First-principles data

crystal, symmetry, system, method, remark, defect formation energy [eV]
AgGaAl5, P4/mmm, "neutral Ag vacancy, 28-atom cell, from the pure elements", SevenNet-l3i5 (machine-learned potential), -, 0.81
hexagonal Y7Rh3, "P6_3mc, no. 186", "neutral vacant yttrium site (site 1 of 3), 40-atom cell, Y-rich", r2SCAN meta-GGA, -, 2.60
tetragonal Co2PtPdSi2, "P4mm, no. 99", "neutral vacant silicon site (next to 4 Co, 1 Pd and 4 Pt), 24-atom cell, from the pure elements", r2SCAN meta-GGA, doubtful: it includes the strain energy of another functional's geometry, 1.72
tetragonal Y2IrPt3Al4, "P-4m2, no. 115", "neutral vacant yttrium site, 40-atom cell, from the pure elements", r2SCAN meta-GGA, -, 4.18
tetragonal Mg2PdAu4Zn, "P4/mmm, no. 123", "neutral zinc on the magnesium site (next to 8 Au and 4 Zn), 32-atom cell, from the pure elements", r²SCAN+SOC, doubtful: it includes the strain energy of another functional's geometry, 0.76
Y4ScP5, I4/m, "neutral P vacancy (next to 2 Sc and 4 Y), 30-atom cell, from the pure elements", vdW-DF2, doubtful: it includes the strain energy of another functional's geometry, 3.18
MoIr2Co, Cmcm, "neutral Co-on-Ir antisite, 32-atom cell, from the pure elements", PET-OMat-S (machine-learned potential), -, 0.45
triclinic Ti13Co2, "P-1, no. 2", "neutral titanium on the cobalt site, 30-atom cell, Ti-rich", DFT (PBEsol), -, 1.07
monoclinic ordered HfS0.25Se0.75Te, "Pm, no. 6", "neutral vacant hafnium site (site 1 of 4), 24-atom cell, from the pure elements", DFT-LDA, doubtful: it includes the strain energy of another functional's geometry, 4.68
In5AlN2As4, P3m1, "neutral H interstitial, 36-atom cell, from the pure elements", r²SCAN+rVV10, doubtful: it includes the strain energy of another functional's geometry, -0.62
Heusler TiFe2Ga, -, "neutral vacant iron site, 32-atom cell, from the pure elements", DFT (PBEsol), -, 1.33
Ga5AlPSb5, P1, "neutral P-on-Ga antisite (site 4 of 5), 24-atom cell, from the pure elements", r²SCAN+SOC, doubtful, 2.01
trigonal Ca2Al2Se5, "P-3m1, no. 164", "neutral vacant calcium site, 36-atom cell, from the pure elements", DFT-LDA, doubtful: it includes the strain energy of another functional's geometry, 6.22
tetragonal YGe2TaO8, "I-4m2, no. 119", "neutral vacant oxygen site (site 1 of 2), 36-atom cell, from the pure elements", SevenNet-0 (machine-learned potential), -, 3.24
tetragonal Ba3Pd4Au4, "I-42m, no. 121", "neutral vacant gold site, 33-atom cell, from the pure elements", HSE06 hybrid DFT, doubtful: it includes the strain energy of another functional's geometry, 1.08
rhombohedral Ta2V3Co, "R-3m, no. 166", "neutral vacant vanadium site, 24-atom cell, from the pure elements", DFT (PBEsol), -, 2.62
monoclinic WPO4F, "C2/c, no. 15", "neutral vacant fluorine site, 28-atom cell, from the pure elements", r²SCAN+rVV10, -, 1.85
Hf2ZrPd9, P4/mmm, "neutral Hf vacancy, 24-atom cell, from the pure elements", DFT (PBEsol), -, 4.17
HfTaNbN3, P3m1, "neutral Ta vacancy (site 2 of 2), 48-atom cell, from the pure elements", MACE-MPA-0 (machine-learned potential), -, 1.68
ScTiPd2, P4/mmm, "neutral Sc-on-Pd antisite, 32-atom cell, from the pure elements", r²SCAN+rVV10+SOC, doubtful: it includes the strain energy of another functional's geometry, 2.04
TaW6Al, P4/mmm, "neutral W vacancy (site 1 of 3), 32-atom cell, from the pure elements", PET-OMat-S (machine-learned potential), -, 2.36
strontium hexaferrite (SrFe12O19), -, "neutral vacant oxygen site (site 5 of 5), 64-atom cell, from the pure elements", DFT (PBEsol), doubtful, 4.53
double perovskite Sr2CoOsO6, "I4/m, no. 87", "neutral vacant cobalt site, 40-atom cell, from the pure elements", r2SCAN meta-GGA, doubtful, 2.17
hexagonal Ba3CaGa3, "P6_3/mmc, no. 194", "neutral vacant calcium site, 42-atom cell, from the pure elements", mBEEF, doubtful: it includes the strain energy of another functional's geometry, 0.10